Crystal & Symmetry & Functional & Result \\
\hline
LiHfF5 & C2/c & r2SCAN shifted to the HSE06 gap & refractive index along the c axis at 589 nm 1.40; b-axis refractive index at 589 nm 1.44; refractive index along a* (λ = 589 nm) 1.44 \\
Cs2Er2HfTe6 & C2/m & r2SCAN+rVV10 shifted to the HSE06 gap & index of refraction at 589 nm for light polarized perpendicular to the ab-plane 2.69; refractive index along the a axis at 589 nm 3.44; b-axis refractive index at 589 nm 3.50 \\
Rb2BaPu2O7 & I4/mmm & r2SCAN shifted to the HSE06 gap & refractive index perpendicular to the c axis at 589 nm 2.08; refractive index along the c axis at 589 nm 2.14 \\
Tl3Ni2F7 & Cmmm & r2SCAN+U+rVV10 shifted to the HSE06 gap & refractive index along the a axis at 589 nm 1.98; b-axis refractive index at 589 nm 1.99; refractive index along the c axis at 589 nm 1.92 \\
Cr2SnTeO8 & Cmmm & r2SCAN+U shifted to the HSE06 gap & refractive index along the a axis at 589 nm 2.10; b-axis refractive index at 589 nm 2.03; refractive index along the c axis at 589 nm 2.18 \\
C10H8N2S & P-1 & r2SCAN+rVV10 shifted to the HSE06 gap & index of refraction at 589 nm for light polarized almost perpendicular to the ac-plane 1.70; refractive index at 589 nm for light polarized at 5° to a 1.95; refractive index (589 nm, 17° from c) 2.14 \\
Na2NiOsO6 & P21/c & r2SCAN+U shifted to the HSE06 gap & refractive index at 589 nm for light polarized at 54° to a 3.55; refractive index (589 nm, 19° from c) 3.60; b-axis refractive index at 589 nm 3.62 \\
Ni2Fe3P6TeO24 & R3 & r2SCAN+U shifted to the HSE06 gap & refractive index perpendicular to the c axis at 589 nm 1.94; refractive index along the c axis at 589 nm 1.89 \\
RhPSe & Pmn21 & r2SCAN shifted to the HSE06 gap & refractive index along the a axis at 589 nm 5.47; b-axis refractive index at 589 nm 5.71; refractive index along the c axis at 589 nm 5.17 \\
Sr3Sc2O5Se & P4/mmm & r2SCAN shifted to the HSE06 gap & refractive index perpendicular to the c axis at 589 nm 2.11; refractive index along the c axis at 589 nm 2.13 \\
Cu2PuBr8 & C2/m & r2SCAN+rVV10 shifted to the HSE06 gap & refractive index (589 nm, 28° from c) 1.46; b-axis refractive index at 589 nm 1.93; refractive index at 589 nm for light polarized at 42° to a 5.01 \\
Li4AlCr3O8 & P-1 & r2SCAN+U shifted to the HSE06 gap & refractive index n along b* at 589 nm 1.88; refractive index at 589 nm for light polarized at 4° to a 2.01; refractive index (589 nm, 4° from c) 2.02 \\
C14H18N4O2 & P-1 & r2SCAN+rVV10 shifted to the HSE06 gap & refractive index (589 nm, nearly ⊥ ab plane) 1.56; refractive index at 589 nm for light polarized at 9° to a 1.83; refractive index at 589 nm for light polarized at 13° to b 2.01 \\
Ag2Pb2NpO6 & C2/m & r2SCAN shifted to the HSE06 gap & refractive index along the c axis at 589 nm 2.08; refractive index along a* (λ = 589 nm) 2.16; b-axis refractive index at 589 nm 2.21 \\
Ca2(OH)2IBr & Cm & r2SCAN shifted to the HSE06 gap & refractive index (589 nm, 9° from c) 1.80; refractive index at 589 nm for light polarized almost perpendicular to the bc plane 1.83; b-axis refractive index at 589 nm 1.83 \\
Ba4Bi2O & P21/m & r2SCAN shifted to the HSE06 gap + spin-orbit coupling & refractive index at 589 nm for light polarized at 50° to a 3.28; b-axis refractive index at 589 nm 3.40; refractive index (589 nm, 28° from c) 3.32 \\
Cs2CaP2O6 & R-3m & r2SCAN shifted to the HSE06 gap & refractive index perpendicular to the c axis at 589 nm 1.74; refractive index along the c axis at 589 nm 1.73 \\
LiSrYSe3 & C2/m & r2SCAN+rVV10 shifted to the HSE06 gap & refractive index (589 nm, 3° from c) 2.49; b-axis refractive index at 589 nm 2.55; refractive index at 589 nm for light polarized almost perpendicular to the bc plane 2.56 \\
K3Y3HfSe8 & R-3m & r2SCAN+rVV10 shifted to the HSE06 gap & refractive index perpendicular to the c axis at 589 nm 2.60; refractive index along the c axis at 589 nm 2.33 \\
BaBi6O4(PO4)4 & P-1 & r2SCAN shifted to the HSE06 gap & refractive index at 589 nm for light polarized at 32° to b 2.02; refractive index (589 nm, nearly ⊥ ab plane) 2.07; refractive index at 589 nm for light polarized at 53° to a 2.07 \\
C17H12F12N12 & I-4 & r2SCAN+rVV10 shifted to the HSE06 gap & refractive index perpendicular to the c axis at 589 nm 1.65; refractive index along the c axis at 589 nm 1.57 \\
NbP2S8 & P-4n2 & r2SCAN shifted to the HSE06 gap & refractive index perpendicular to the c axis at 589 nm 2.59; refractive index along the c axis at 589 nm 2.33 \\
ZnAl10O16 & R3m & r2SCAN shifted to the HSE06 gap & refractive index perpendicular to the c axis at 589 nm 1.71; refractive index along the c axis at 589 nm 1.70 \\
LiNpCl5 & C2/c & r2SCAN+rVV10 shifted to the HSE06 gap & refractive index at 589 nm for light polarized at 58° to a 1.75; b-axis refractive index at 589 nm 1.79; refractive index (589 nm, 29° from c) 1.79 \\